Calculated properties

TbNaO2 [I41/amd] by r2SCAN -> vibrational free energy at 50 K 51 meV/atom, vibrational free energy at 100 K 49 meV/atom, vibrational free energy at 200 K 38 meV/atom, vibrational free energy at 298 K 18 meV/atom, vibrational free energy at 600 K -83 meV/atom, vibrational free energy at 1000 K -275 meV/atom
lanthanum yttrium sulfide (LaYS3) [P21/m] by r2SCAN -> vibrational free energy at 50 K 34 meV/atom, vibrational free energy at 100 K 30 meV/atom, vibrational free energy at 200 K 13 meV/atom, vibrational free energy at 298 K -15 meV/atom, vibrational free energy at 600 K -142 meV/atom, vibrational free energy at 1000 K -371 meV/atom
SrThBr6 [Pmma] by r2SCAN+rVV10 -> vibrational free energy at 50 K 19 meV/atom, vibrational free energy at 100 K 12 meV/atom, vibrational free energy at 200 K -17 meV/atom, vibrational free energy at 298 K -57 meV/atom, vibrational free energy at 600 K -224 meV/atom, vibrational free energy at 1000 K -506 meV/atom
Nb3SiC [Cmcm] by r2SCAN -> vibrational free energy at 50 K 56 meV/atom, vibrational free energy at 100 K 55 meV/atom, vibrational free energy at 200 K 45 meV/atom, vibrational free energy at 298 K 26 meV/atom, vibrational free energy at 600 K -68 meV/atom, vibrational free energy at 1000 K -250 meV/atom
Ru2CuO6 [P42/mnm] by r2SCAN -> vibrational free energy at 50 K 69 meV/atom, vibrational free energy at 100 K 68 meV/atom, vibrational free energy at 200 K 61 meV/atom, vibrational free energy at 298 K 47 meV/atom, vibrational free energy at 600 K -32 meV/atom, vibrational free energy at 1000 K -192 meV/atom
GePS [Pnna] by r2SCAN+rVV10 -> vibrational free energy at 50 K 45 meV/atom, vibrational free energy at 100 K 42 meV/atom, vibrational free energy at 200 K 28 meV/atom, vibrational free energy at 298 K 4 meV/atom, vibrational free energy at 600 K -108 meV/atom, vibrational free energy at 1000 K -315 meV/atom
Au3Rb2CsSb2 [R-3m] by r2SCAN+rVV10 -> vibrational free energy at 50 K 11 meV/atom, vibrational free energy at 100 K -1 meV/atom, vibrational free energy at 200 K -41 meV/atom, vibrational free energy at 298 K -92 meV/atom, vibrational free energy at 600 K -295 meV/atom, vibrational free energy at 1000 K -624 meV/atom
Pd5B2 [C2/c] by r2SCAN -> vibrational free energy at 50 K 40 meV/atom, vibrational free energy at 100 K 37 meV/atom, vibrational free energy at 200 K 20 meV/atom, vibrational free energy at 298 K -6 meV/atom, vibrational free energy at 600 K -129 meV/atom, vibrational free energy at 1000 K -349 meV/atom
BeCdS2 [Pna21] by r2SCAN -> vibrational free energy at 50 K 51 meV/atom, vibrational free energy at 100 K 48 meV/atom, vibrational free energy at 200 K 35 meV/atom, vibrational free energy at 298 K 13 meV/atom, vibrational free energy at 600 K -94 meV/atom, vibrational free energy at 1000 K -293 meV/atom
GaCuI3Br [P1] by r2SCAN+rVV10 -> vibrational free energy at 50 K 18 meV/atom, vibrational free energy at 100 K 9 meV/atom, vibrational free energy at 200 K -23 meV/atom, vibrational free energy at 298 K -67 meV/atom, vibrational free energy at 600 K -244 meV/atom, vibrational free energy at 1000 K -540 meV/atom
CuTh2P3O12 [C2/c] by r2SCAN -> vibrational free energy at 50 K 85 meV/atom, vibrational free energy at 100 K 83 meV/atom, vibrational free energy at 200 K 73 meV/atom, vibrational free energy at 298 K 56 meV/atom, vibrational free energy at 600 K -27 meV/atom, vibrational free energy at 1000 K -190 meV/atom
MnSeS [R3m] by r2SCAN+rVV10 -> vibrational free energy at 50 K 38 meV/atom, vibrational free energy at 100 K 35 meV/atom, vibrational free energy at 200 K 20 meV/atom, vibrational free energy at 298 K -5 meV/atom, vibrational free energy at 600 K -124 meV/atom, vibrational free energy at 1000 K -340 meV/atom
elemental ruthenium (Ru) by r2SCAN -> vibrational free energy at 50 K 37 meV/atom, vibrational free energy at 100 K 35 meV/atom, vibrational free energy at 200 K 22 meV/atom, vibrational free energy at 298 K -2 meV/atom, vibrational free energy at 600 K -117 meV/atom, vibrational free energy at 1000 K -329 meV/atom
CdCs3Br5 [I4/mcm] by r2SCAN+rVV10 -> vibrational free energy at 50 K 11 meV/atom, vibrational free energy at 100 K -1 meV/atom, vibrational free energy at 200 K -40 meV/atom, vibrational free energy at 298 K -92 meV/atom, vibrational free energy at 600 K -294 meV/atom, vibrational free energy at 1000 K -623 meV/atom
ZnWN2 [P63/mmc] by r2SCAN -> vibrational free energy at 50 K 69 meV/atom, vibrational free energy at 100 K 67 meV/atom, vibrational free energy at 200 K 58 meV/atom, vibrational free energy at 298 K 42 meV/atom, vibrational free energy at 600 K -43 meV/atom, vibrational free energy at 1000 K -210 meV/atom
TiAl2 [Cmmm] by r2SCAN -> vibrational free energy at 50 K 49 meV/atom, vibrational free energy at 100 K 48 meV/atom, vibrational free energy at 200 K 39 meV/atom, vibrational free energy at 298 K 21 meV/atom, vibrational free energy at 600 K -75 meV/atom, vibrational free energy at 1000 K -259 meV/atom